Calculated properties

Calculations on RuCo7 (space group P4/mmm, No. 123) with vdW-DF-C09 yield a near-Fermi-level density of states (DOS, window half-width ≈ 0.2 eV) of 1.461 states/eV per atom, a spin polarization near the Fermi level of -26.22 % and a max. atomic spin moment ms of 1.611 μ_B.
With PBE+D3(BJ), we obtain for NbWSe3Te (space group P3m1) (+3% biaxial strain in the (0001) plane, other dimensions held) a near-Fermi-level density of states (DOS, window half-width ≈ 0.2 eV) of 0.553 states/eV per atom, an energy relative to the unstrained structure of 20.60 meV per atom and a direction-averaged in-plane stress σip (positive for tension) of 5.156 GPa.
With AM05, we obtain for Hf3W3Ga2 (space group R32) (+1% biaxial strain in the (0001) plane) a near-Fermi-level density of states (DOS, window half-width ≈ 0.2 eV) of 1.010 states/eV per atom.
With DFT-r2SCAN, we obtain for CuZnO2 (space group P-4m2, No. 115) a near-Fermi-level density of states (DOS, window half-width ≈ 0.2 eV) of 0.563 states/eV per atom.
With DFT-PBE, we obtain for Hf3WC4 (space group R-3m, No. 166) a near-Fermi-level density of states (DOS, window half-width ≈ 0.2 eV) of 0.214 states/eV per atom.
With DFT-PBEsol, we obtain for VSiC2 (space group P63mc, No. 186) a near-Fermi-level density of states (DOS, window half-width ≈ 0.2 eV) of 0.557 states/eV per atom.
Calculations on ScAg2 (space group I4/mmm, No. 139) with DFT (LDA) yield a near-Fermi-level density of states (DOS, window half-width ≈ 0.2 eV) of 0.373 states/eV per atom and a ⟨vF⟩ of 5.328 10⁵ m/s.
Calculations on Ru2RhNiAl4 (space group R-3m, No. 166) (uniaxial strain ∥ [0001]: -3%) with PW91 yield a near-Fermi-level density of states (DOS, window half-width ≈ 0.2 eV) of 0.191 states/eV per atom, an energy relative to the unstrained structure of 11.91 meV per atom and a uniaxial stress (tension positive) of -10.09 GPa.
With DFT-r2SCAN, we obtain for B2 TiPt a near-Fermi-level density of states (DOS, window half-width ≈ 0.2 eV) of 1.314 states/eV per atom.
With r2SCAN+rVV10, we obtain for W2GeSi3 (space group Cm) (-1% uniaxial strain along [001]) (remark: doubtful: the average over energy may be far from the value at the Fermi level itself, and can even change the other way) a near-Fermi-level density of states (DOS, window half-width ≈ 0.2 eV) of 0.081 states/eV per atom.
With DFT-PBE, we obtain for HfZr2TiSi4 (space group Pmm2) a near-Fermi-level density of states (DOS, window half-width ≈ 0.2 eV) of 0.412 states/eV per atom.
Calculations on cubic Laves phase MgZn2 (-2% (001) biaxial strain) with DFT-r2SCAN yield a near-Fermi-level density of states (DOS, window half-width ≈ 0.2 eV) of 0.212 states/eV per atom and a direction-averaged in-plane stress σip (positive for tension) of -3.505 GPa.
Calculations on AgCu3Ni2Sn2 (space group R3m) with WC yield a near-Fermi-level density of states (DOS, window half-width ≈ 0.2 eV) of 0.401 states/eV per atom.
With DFT-PBE, we obtain for TiAlN2 (space group P-4m2, No. 115) a near-Fermi-level density of states (DOS, window half-width ≈ 0.2 eV) of 0.591 states/eV per atom, a ⟨vF⟩ of 2.941 10⁵ m/s, a Drude plasma energy ħω_p averaged over directions of 3.724 eV, an intraband plasma frequency ωp (E ∥ ab) of 4.162 eV, a ħω_p,c of 2.638 eV and a product of resistivity and electron mean free path, averaged over directions of 12.13 10⁻¹⁶ Ω m².
Calculations on ZrNbF6 (space group Fm-3m, No. 225) (+1.5% (001) biaxial strain) with PW91 yield a near-Fermi-level density of states (DOS, window half-width ≈ 0.2 eV) of 1.054 states/eV per atom.
With DFT-PBE, we obtain for Zn2AgAl (space group F-43m, No. 216) a near-Fermi-level density of states (DOS, window half-width ≈ 0.2 eV) of 0.384 states/eV per atom, a ⟨vF⟩ of 12.40 10⁵ m/s, a Drude plasma energy ħω_p averaged over directions of 9.740 eV and a product of resistivity and electron mean free path, averaged over directions of 6.535 10⁻¹⁶ Ω m².
With DFT-r2SCAN, we obtain for In2ScAlO6 (space group P4/mmm, No. 123) a near-Fermi-level density of states (DOS, window half-width ≈ 0.2 eV) of 0.248 states/eV per atom.
Calculations on MnFe2Co (space group Pmmm, No. 47) with DFT-PBE (remark: doubtful) yield a near-Fermi-level density of states (DOS, window half-width ≈ 0.2 eV) of 1.067 states/eV per atom, a ⟨vF⟩ of 2.879 10⁵ m/s, a spin polarization near the Fermi level of -14.66 % and a max. atomic spin moment ms of 2.197 μ_B.
Calculations on InHgB2C2 (space group P-3m1, No. 164) (keeping the LiHgB2C2 lattice) with r2SCAN+rVV10 yield a near-Fermi-level density of states (DOS, window half-width ≈ 0.2 eV) of 0.234 states/eV per atom.
Calculations on B2 CoAl with RPBE yield a near-Fermi-level density of states (DOS, window half-width ≈ 0.2 eV) of 0.446 states/eV per atom, a GH of 104.8 GPa, an E_Hill of 260.6 GPa, a c11 of 265.0 GPa, a c12 of 121.4 GPa and a c44 of 135.1 GPa. Experiment gives it a Young's modulus of 294 GPa (B2).
With DFT-PBE, we obtain for Sr2RuNbO6 (space group I4/m, No. 87) (under biaxial strain of -1.5% in the (001) plane, other dimensions fixed) a near-Fermi-level density of states (DOS, window half-width ≈ 0.2 eV) of 0.328 states/eV per atom, a spin polarization near the Fermi level of -85.25 %, a max. atomic spin moment ms of 0.765 μ_B, an energy relative to the unstrained structure of 7.646 meV per atom and a direction-averaged in-plane stress σip (positive for tension) of -6.165 GPa.
Calculations on ordered VS0.5Se1.5 (space group P3m1, No. 156) (under biaxial strain of +2% in the (0001) plane, other dimensions fixed) with DFT (LDA) yield a near-Fermi-level density of states (DOS, window half-width ≈ 0.2 eV) of 0.659 states/eV per atom, a spin polarization near the Fermi level of -25.83 %, a max. atomic spin moment ms of 0.787 μ_B, an energy relative to the unstrained structure of 7.804 meV per atom and a direction-averaged in-plane stress σip (positive for tension) of 3.793 GPa.
Calculations on Heusler Co2MnSb (space group Fm-3m) with rSCAN (remark: doubtful) yield a near-Fermi-level density of states (DOS, window half-width ≈ 0.2 eV) of 0.201 states/eV per atom and a spin polarization near the Fermi level of 99.15 %.
With LAK, we obtain for PbSnNb2O6 (space group P4/mmm, No. 123) a near-Fermi-level density of states (DOS, window half-width ≈ 0.2 eV) of 0.409 states/eV per atom.